Calculated properties

[DFT-HSE06] o-HfO2 (space group Pca21), tantalum-yttrium pair (Ta_Hf–Y_Hf), ground-state configuration in each charge state (remark: not checked against measurements): relaxation volume (charge +1, Fermi level at the valence band top) = 4.2 Å³, relaxation volume (charge +1, Fermi level at the conduction band bottom) = 5.6 Å³
[ωB97M-V//r2SCAN+rVV10] CO2 on the clean rutile SnO2(110) surface, non-dissociative adsorption, θ = 0.78 nm⁻² (remark: depends on the slab's thickness): adsorption energy (negative if bound) = -0.83 eV
[G0W0@ωB97X-D3(BJ)//ωB97X-D3(BJ)] gaseous VI3, name: vanadium triiodide (remark: not checked against measurements): binding energy of occupied level 7 (counted from the highest, with levels of like energy grouped) = 10.6 eV, binding energy of occupied level 8 (counted from the highest, with levels of like energy grouped) = 10.6 eV, binding energy of occupied level 9 (counted from the highest, with levels of like energy grouped) = 11.1 eV, binding energy of occupied level 10 (counted from the highest, with levels of like energy grouped) = 11.1 eV, binding energy of occupied level 11 (counted from the highest, with levels of like energy grouped) = 11.3 eV, binding energy of occupied level 12 (counted from the highest, with levels of like energy grouped) = 11.4 eV
[DFT-r2SCAN] Ta at the Σ13 (510)[001] symmetric tilt grain boundary in fcc Cu, substituting for Cu, 1.02 solute atoms per nm²: shortest Ta-Cu distance = 2.66 Å, Bader charge of the Ta solute = 1.26 e, expansion normal to the boundary, relative to the clean one = 0.00 Å
[PBEsol on HSE06 geometries] zircon-type HfSiO4, silicon-silicon pair (Si_Hf–Si_Hf), +1 charge state, S = 1/2, symmetry close to C1: net spin on all the Hf atoms = -0.01 electrons, net spin on all the O atoms = 1.02 electrons, net spin on all the Si atoms = -0.01 electrons
[RPBE//rev-vdW-DF2] reaction Cu(C2H5)* → Cu* + C2H5* on Al/Cu-terminated η2-CuAl(001) (axes b < c < a) (remark: this method puts whole depositions too far uphill): reaction energy (each species adsorbed separately) = 0.00 eV
[r2SCAN with semicore states] amorphous Ga2O3, 72 Ga atoms, defect-free, quenched sample 5 (remark: such values missed their lab check; a learned potential made the glass): mean size of the quadrupole coupling C_Q of ⁷¹Ga (over all) = 18.3 MHz, mean size of the quadrupole coupling C_Q of ⁷¹Ga (over the 39 bonded to 4 O) = 20.1 MHz, mean size of the quadrupole coupling C_Q of ⁷¹Ga (over the 28 bonded to 5 O) = 16.7 MHz, mean size of the quadrupole coupling C_Q of ⁷¹Ga (over the 5 bonded to 6 O) = 13.1 MHz
[DD-RSH-CAM] ferroelectric LiNbO3 (space group R3c), silver substituting for lithium (remark: a further charge may be stable): highest stable charge = 4 e, lowest stable charge = 0.00 e
[r2SCAN+rVV10] polar orthorhombic (Pca21) ZrO2 with Sn on 6.25% of the cation sites, (001) film at +2% biaxial strain, one quasi-random Zr30Sn2O64 cell, single domain, axis 1 the long one and 3 along the polarization as counted from fluorite (remark: not checked against measurements): elastic constant C11 = 212 GPa, elastic constant C22 = 352 GPa, elastic constant C33 = 341 GPa, elastic constant C23 = 105 GPa, elastic constant C13 = 54 GPa, elastic constant C12 = 58 GPa
[RPBE//r2SCAN+rVV10] clean Ge(001)-2×1, reaction SnH4(g) → SnH3* + H* (dissociative adsorption) at the two atoms of one dimer (bare Ge and bare Ge), 2.56 nm² cell (remark: r2SCAN+rVV10 missed its lab check on barriers; a barrierless path may exist): activation barrier (from the adsorbed state) = 0.25 eV, transition-state energy (relative to the separated reactants) = 0.22 eV, reverse barrier = 1.37 eV
[rev-vdW-DF2] breakup of surface-bound ScBr3 into an adsorbed ScBr2 fragment and one bromine adatom on the scandium/silicon-terminated (010) face of ScSi (c the shortest axis, b the longest) (remark: this method missed its lab check): activation barrier from the adsorbed reactant = 0.70 eV, energy of the transition state relative to the gas-phase reactant = -3.35 eV
[r2SCAN+rVV10] unsupported 8-cation-layer Hf0.5Zr0.5O2 (011) slab cleaved from the monoclinic P21/c phase, hafnium planes alternating with zirconium planes, each surface having 3 oxygen atom(s) per 38 Å² cell replaced with 2 fluorine atoms apiece (remark: not checked against measurements; the k-mesh can miss a band edge): electron affinity (from the bulk band edge, mean of both faces) = 5.47 eV
[r2SCAN+rVV10] a shorted capacitor of polar (Pca21) HfO2 (111) between V(111) electrodes, 6 cation planes thick, bcc V strained to fit the film, abrupt single-domain model, polarization counted from cubic fluorite, at the interface that the polarization points away from (remark: not checked against measurements; an electrode reconstructed): areal density of contacts from the film's O to the electrode's V = 15.6 per nm², shortest length of contacts from the film's O to the electrode's V = 1.94 Å, mean length of contacts from the film's O to the electrode's V = 2.05 Å, areal density of contacts from the film's Hf to the electrode's V = 40.1 per nm², shortest length of contacts from the film's Hf to the electrode's V = 2.77 Å, mean length of contacts from the film's Hf to the electrode's V = 3.43 Å
[r2SCAN molecular dynamics] initially bare Si(100), with buckled dimers (p(2×2)), after adding 13.5 F per nm², one impact of a neutral 50 eV Ar atom, incident at 55° from the normal, on a line that passes 1.98 Å from F 1.0 Å above the top and 0.81 Å from F 0.9 Å above the top, slab at 0 K, depths below the host's highest atom, negative above it (remark: one trajectory, not a mean): kinetic energy of the projectile (at 26.2 fs) = 44.53 eV, kinetic energy of the projectile (at 30.9 fs) = 29.79 eV, kinetic energy of the projectile (at 44.8 fs) = 12.25 eV, kinetic energy of the projectile (at 72.6 fs) = 9.37 eV, kinetic energy of the projectile (at 92.5 fs) = 9.22 eV, kinetic energy of the projectile (at 122.6 fs) = 9.34 eV
[RPBE on r2SCAN geometries] ZrB2 (space group P6/mmm), Os migration by the vacancy mechanism, on Zr's site, paired with a vacancy of Zr (remark: not checked against measurements; may not be converged with the cell's size): solute-vacancy binding energy (positive if they attract) = 0.83 eV
[r2SCAN+rVV10//rev-vdW-DF2] solid Al2Cu2(OiPr)10, molecular crystal, P21/c, Z = 2 (primitive cell), ordered model of the disordered structure (remark: the same calculation in rev-vdW-DF2 missed its lab check on differences between like compounds): static sublimation energy (no vibrations) = 199.5 kJ/mol, sublimation enthalpy at 298 K (estimated as the static energy minus 2RT) = 194.6 kJ/mol